RhAgTe4 [P2/m] by r2SCAN meta-GGA -> shortest nearest-neighbor distance 2.657 Å
Ti2As [I4/mmm] by DFT (PBEsol) -> mean density of states in a window of roughly ±0.2 eV centred on EF 0.689 states/eV per atom
MgZrZn2, (110) slab, thickness ≈ 9 Å by r2SCAN meta-GGA -> mean density of states in a window of roughly ±0.2 eV centred on EF 0.616 states/eV per atom
MgSn2 [C2/m], (110) surface plane, film 9.2 angstroms in thickness by r2SCAN meta-GGA (remark: doubtful: it includes the strain energy of another functional's geometry) -> γ_surf 0.49 J m-2
FeCr2Se4 [C2/m], (010) surface, 9.0 Å film by MACE-MPA-0 (machine-learned potential) -> γ_surf 0.53 J m-2
Eu2CoS2Te2O14 [P-1], Cl_O center (site 7 of 7), 1 in every 28 substituted by r2SCAN meta-GGA -> substitution energy E_sub 2.25 eV
Mg3CdHgSeTe4 [Cm] by HSE06 hybrid DFT -> calculated E_gap 1.88 eV
Sc2AsTe [R-3m] by r2SCAN meta-GGA -> mean density of states in a window of roughly ±0.2 eV centred on EF 0.462 states/eV per atom, Fermi-surface average of vF 4.711 10⁵ m/s
half-Heusler HfRhAs [F-43m] by GAM -> bulk elastic modulus 135 GPa
Mg2Sn2PAs3 [C2], S_P center, 1 in every 4 substituted by r2SCAN meta-GGA -> lattice parameter a 13.43 Å, unit-cell parameter b 6.018 Å, c-axis lattice parameter 6.046 Å, average of the 4 shortest interatomic distances from the doping site 2.593 Å, ΔV/V (per-atom volumes) 0.459 %
K2AgAuS2 [Amm2] by r2SCAN+SOC -> cell volume per atom 25.4 Å³/atom
Y3Cu4Zn2 [C2/m] by HSEsol -> calculated E_gap 0.00 eV
LuAlSi [Cmcm], (110) surface, 14.7 Å film by optB88-vdW (remark: doubtful: it includes the strain energy of another functional's geometry) -> γ_surf 1.57 J m-2
GaS2 [P-1], Cd_Ga center, 1 in every 12 substituted by r2SCAN+D3(BJ)-ATM -> total magnetization of the cell 1 μB, largest local magnetic moment (spin contribution) 0.206 μB
Sr2Cu [I4/mmm], (101) surface plane, film 11.0 angstroms in thickness by DFT-LDA -> mean density of states in a window of roughly ±0.2 eV centred on EF 0.902 states/eV per atom
Ni5Al3 [Pbam], (100) surface plane, film 7.4 angstroms in thickness by r2SCAN meta-GGA -> γ_surf 2.40 J m-2